| crystal | symmetry | functional | rms atomic displacement of barium per Cartesian direction at 298 K [Å] | rms atomic displacement of palladium per Cartesian direction at 298 K [Å] | rms atomic displacement of phosphorus per Cartesian direction at 298 K [Å] | rms atomic displacement of oxygen per Cartesian direction at 298 K [Å] |
|---|---|---|---|---|---|---|
| BaO8P2Pd | C2/m, no. 12 | r2SCAN | 0.106 | 0.062 | 0.068 | 0.098 |